Task: estimate the AM05 result for Li2CdSnTe2Se2 in Fmm2 (remark: doubtful: it includes the strain energy of another functional's geometry).
Answer: alloy formation enthalpy from the I-42m parent compounds Li2CdSnTe4 and Li2CdSnSe4 10.74 meV/atom